Calculated properties

Formula, Space group, System, Functional, Remark, Result
Nb12InSb3, No. 47, "neutral C at an interstitial site, 32-atom host supercell", DFT-PBEsol, "doubtful: the average over energy may be far from the value at the Fermi level itself, and can even change the other way", density of states within about 0.4 eV of the Fermi level 0.711 states/eV per atom
Ag2CdGeS4, Pmn21, "C substituting for Ge, 1 in 4", DFT-r2SCAN, -, lattice constant a 7.649 Å; lattice constant b 7.017 Å; lattice constant c 6.584 Å; mean distance from the doped site to its 4 nearest neighbours 1.863 Å; change in volume per atom -3.923 %
Ba3Au2Zn2P4, No. 164, "Zn-site Hg, on 1 of 8 sublattice sites", r2SCAN+rVV10, -, density of states within about 0.4 eV of the Fermi level 0.142 states/eV per atom
FeCo2, No. 123, "neutral Co on the Fe site, 24-atom host supercell", DFT-PBEsol, -, density of states within about 0.4 eV of the Fermi level 1.089 states/eV per atom; spin polarisation near the Fermi level -69.17 %; net spin moment of the cell 48.03 μB; largest spin moment on one atom 2.707 μB
CoCuAl4, No. 156, "neutral missing Co atom, 24 atoms per supercell, pure elements as reference", PET-OMat-S (machine-learned potential), -, formation energy 1.33 eV
RbC3O3, No. 12, "neutral C interstitial, 28-atom host supercell", MN12-SX, doubtful, theoretical widest gap near the Fermi level 0.917 eV
HfCoAl5, No. 123, "neutral missing Hf atom, 28-atom host supercell", DFT-r2SCAN, -, density of states within about 0.4 eV of the Fermi level 0.311 states/eV per atom
CaMn4Al8, No. 139, "Mn-site Ni, 12.5% Ni substitution", PBEsol+DMFT, -, largest lasting moment of a d shell in the paramagnet 2.332 μB; largest instantaneous moment of a d shell 2.817 μB
Zr3AlN, Cmcm, -, MS-PBEl, -, formation energy -0.99 eV per atom
Ag3BrI2, Imm2, "(010) surface, 13.5 Å film", DFT-HSE06, -, electron affinity 4.01 eV
Ti5Al2CN2, No. 166, "neutral N on the C site, 40-atom host supercell", DFT-PBEsol, -, density of states within about 0.4 eV of the Fermi level 0.436 states/eV per atom
TiSi, No. 65, "(100) surface plane, 9.0 Å thick", v2-sregTM, -, work function 3.94 eV
hP16-WB3, P63/mmc, "neutral W interstitial, 48-atom cell, B-rich", OFR2, doubtful: it includes the strain energy of another functional's geometry, formation energy 2.70 eV
Sr6Te4SSe, C2/m, -, DFT-HSE06, -, density 4.576 g/cm³; mean distance to the nearest neighbour 3.186 Å; lattice constant a 7.995 Å; lattice constant b 13.87 Å; lattice constant c 7.994 Å; β of the conventional cell 110.0 °
Pt2Cu, No. 62, "(001) surface plane, 4.1 Å thick", DFT-r2SCAN, -, surface energy 1.91 J/m²
Zr3NbGa2C2, No. 156, -, DFT-PBEsol, -, density of states within about 0.2 eV of the Fermi level 0.360 states/eV per atom; shear modulus (Hill average) 95.77 GPa; Young's modulus (Hill average) 236.3 GPa; elastic constant C11 275.1 GPa; elastic constant C12 77.47 GPa; elastic constant C13 96.19 GPa